With LAK, we obtain for rutile HfO2 (+2% (001) biaxial strain) an E(ε) − E(0) of 10.80 meV atom⁻¹ and a mean biaxial stress (tension positive) of 7.456 GPa.